PBEsol run on SnSiGe2 (R3m), +2.4% uniaxial strain along [0001], other dimensions held finished: mean nearest-neighbor separation = 2.502 Å, minimum first-shell coordination distance d_min of Sn = 2.594 Å, longest Sn–neighbour distance in the first coordination sphere = 2.696 Å
PBEsol run on ZnCl2, sheet finished: mean nearest-neighbor separation = 2.445 Å, thickness t measured between outermost atomic centres = 2.722 Å, lattice parameter along the a axis = 3.519 Å, average nearest-neighbor distance at the 6-coordinate Zn site = 2.445 Å
r2SCAN+D3(BJ) run on ZnGeO3 (R3m), on the lattice of ZnSiO3 finished: mean nearest-neighbor separation = 1.867 Å, average nearest-neighbor distance at the 6-coordinate Ge site = 1.918 Å
PBEsol run on diamond-cubic Ge (Fd-3m, no. 227) finished: mean nearest-neighbor separation = 2.456 Å, lattice parameter along the a axis = 5.673 Å, average nearest-neighbor distance at the 4-coordinate Ge site = 2.456 Å; vs experimental value: a = 5.658 Å (diamond, table headed low temperature)
PBE run on Cr2CoO4 (F-43m, no. 216), using the CoGa2O4 cell parameters finished: mean nearest-neighbor separation = 2.004 Å, average nearest-neighbor distance at the 6-coordinate Cr site = 2.018 Å
r2SCAN run on AgNb (Pmma, no. 51), using the NbRh cell parameters finished: mean nearest-neighbor separation = 2.760 Å, average nearest-neighbor distance at the 12-coordinate Ag site = 2.812 Å
LDA run on WMoSe4, sheet, +3% biaxial strain in its plane finished: mean nearest-neighbor separation = 2.527 Å, thickness t measured between outermost atomic centres = 3.259 Å, minimum first-shell coordination distance d_min of W = 2.525 Å, longest W–neighbour distance in the first coordination sphere = 2.531 Å
PBE run on RbTeSeO6 (Imma), on the lattice of CsTeSeO6 finished: mean nearest-neighbor separation = 2.071 Å, average nearest-neighbor distance at the 6-coordinate Rb site = 3.100 Å
PBEsol run on AlInP2 (P3m1, no. 156), +3% uniaxial deformation along [1-100], cell otherwise fixed finished: mean nearest-neighbor separation = 2.443 Å, minimum first-shell coordination distance d_min of In = 2.517 Å, longest In–neighbour distance in the first coordination sphere = 2.563 Å
PBE+D3(BJ) run on PtS2 (P-3m1, no. 164), +1.6% uniaxial deformation along [1-100], cell otherwise fixed finished: mean nearest-neighbor separation = 2.396 Å, minimum first-shell coordination distance d_min of Pt = 2.396 Å, longest Pt–neighbour distance in the first coordination sphere = 2.408 Å
r2SCAN run on monoclinic BiBaO3 (C2/m, no. 12), sheared by +2.25% between the [100] and [010] axes finished: mean nearest-neighbor separation = 2.262 Å, minimum first-shell coordination distance d_min of Ba = 2.700 Å, longest Ba–neighbour distance in the first coordination sphere = 2.924 Å
r2SCAN run on NiCo4Si10 (R-3m, no. 166), sheared by +3% between the [1-100] and [0001] axes finished: mean nearest-neighbor separation = 2.285 Å, minimum first-shell coordination distance d_min of Ni = 2.309 Å, longest Ni–neighbour distance in the first coordination sphere = 2.360 Å
PBEsol run on ScN (F-43m, no. 216), using the InN cell parameters finished: mean nearest-neighbor separation = 2.159 Å, average nearest-neighbor distance at the 4-coordinate Sc site = 2.159 Å
PBEsol run on Sn4PbGe3 (Pm), +1.5% shear strain between [010] and [001] finished: mean nearest-neighbor separation = 2.620 Å, minimum first-shell coordination distance d_min of Ge = 2.483 Å, longest Ge–neighbour distance in the first coordination sphere = 2.704 Å
LDA run on Ge5Si2C (P3m1, no. 156), +1% biaxial strain parallel to (0001), zero out-of-plane strain finished: mean nearest-neighbor separation = 2.228 Å, minimum first-shell coordination distance d_min of Ge = 2.264 Å, longest Ge–neighbour distance in the first coordination sphere = 2.452 Å
PBE run on NbSnTe4, sheet finished: mean nearest-neighbor separation = 2.833 Å, thickness t measured between outermost atomic centres = 3.535 Å, lattice parameter along the a axis = 3.775 Å, lattice constant b = 7.444 Å, average nearest-neighbor distance at the 3-coordinate Te site = 2.920 Å
LDA run on ZnHgS2 (P3m1, no. 156), +1.6% biaxial strain parallel to (0001), zero out-of-plane strain finished: mean nearest-neighbor separation = 2.385 Å, minimum first-shell coordination distance d_min of Hg = 2.498 Å, longest Hg–neighbour distance in the first coordination sphere = 2.518 Å
PBEsol run on Pb2TeSeO6 (Pm), -3% uniaxial strain along [010], other dimensions held finished: mean nearest-neighbor separation = 1.942 Å, minimum first-shell coordination distance d_min of O = 1.705 Å, longest O–neighbour distance in the first coordination sphere = 1.903 Å
r2SCAN run on InSc4YN6 (Cm, no. 8), +2% biaxial strain parallel to (100), zero out-of-plane strain finished: mean nearest-neighbor separation = 2.262 Å, minimum first-shell coordination distance d_min of N = 2.202 Å, longest N–neighbour distance in the first coordination sphere = 2.436 Å
PBEsol run on Zr3HfSi4 (Pm, no. 6), sheared by +2.4% between the [100] and [010] axes finished: mean nearest-neighbor separation = 2.563 Å, minimum first-shell coordination distance d_min of Zr = 2.698 Å, longest Zr–neighbour distance in the first coordination sphere = 2.900 Å
PBEsol run on SnSi3 (R3m, no. 160), +1.5% biaxial strain parallel to (0001), zero out-of-plane strain finished: mean nearest-neighbor separation = 2.444 Å, minimum first-shell coordination distance d_min of Sn = 2.551 Å, longest Sn–neighbour distance in the first coordination sphere = 2.612 Å
PBE run on PbSnGeSi3N8 (Pm, no. 6), +2% biaxial strain parallel to (001), zero out-of-plane strain finished: mean nearest-neighbor separation = 1.823 Å, minimum first-shell coordination distance d_min of Pb = 2.084 Å, longest Pb–neighbour distance in the first coordination sphere = 2.203 Å
PBE run on Zn2MgO3 (P3m1, no. 156), +1.5% biaxial strain parallel to (0001), zero out-of-plane strain finished: mean nearest-neighbor separation = 2.013 Å, minimum first-shell coordination distance d_min of O = 2.008 Å, longest O–neighbour distance in the first coordination sphere = 2.031 Å
PBEsol run on Co3Pd2RuSi3 (Amm2, no. 38), sheared by +1.5% between the [001] and [100] axes finished: mean nearest-neighbor separation = 2.307 Å, minimum first-shell coordination distance d_min of Ru = 2.381 Å, longest Ru–neighbour distance in the first coordination sphere = 3.049 Å
PBEsol run on GeSi3 (P-6m2, no. 187), +1.5% biaxial strain parallel to (11-20), zero out-of-plane strain finished: mean nearest-neighbor separation = 2.390 Å, minimum first-shell coordination distance d_min of Si = 2.383 Å, longest Si–neighbour distance in the first coordination sphere = 2.450 Å
PBEsol run on TiSSe, sheet, +2% biaxial strain in its plane finished: mean nearest-neighbor separation = 2.455 Å, thickness t measured between outermost atomic centres = 2.915 Å, minimum first-shell coordination distance d_min of S = 2.400 Å, longest S–neighbour distance in the first coordination sphere = 2.400 Å
PBEsol run on CoMoZrSi2 (I-4m2, no. 119), +1% biaxial strain parallel to (001), zero out-of-plane strain finished: mean nearest-neighbor separation = 2.475 Å, minimum first-shell coordination distance d_min of Zr = 2.915 Å, longest Zr–neighbour distance in the first coordination sphere = 3.257 Å
PBEsol run on CaZnBr4, sheet finished: mean nearest-neighbor separation = 2.667 Å, thickness t measured between outermost atomic centres = 3.114 Å, lattice parameter along the a axis = 3.922 Å, lattice constant b = 6.903 Å, average nearest-neighbor distance at the 6-coordinate Ca site = 2.852 Å
PBE+D3(BJ) run on WSSe (P-3m1, no. 164), +3% biaxial strain parallel to (0001), zero out-of-plane strain finished: mean nearest-neighbor separation = 2.474 Å, minimum first-shell coordination distance d_min of W = 2.436 Å, longest W–neighbour distance in the first coordination sphere = 2.550 Å
PBEsol run on PdCa (Pm-3m, no. 221), using the CaHg cell parameters finished: mean nearest-neighbor separation = 3.224 Å, average nearest-neighbor distance at the 8-coordinate Pd site = 3.224 Å
PBEsol run on HfS3, 2D form finished: mean nearest-neighbor separation = 2.327 Å, thickness t measured between outermost atomic centres = 5.821 Å, lattice parameter along the a axis = 3.562 Å, lattice constant b = 5.034 Å, average nearest-neighbor distance at the 4-coordinate S site = 2.570 Å
PBEsol run on Ga6Ti2C (Fm-3m, no. 225) (remark: doubtful) finished: mean nearest-neighbor separation = 2.285 Å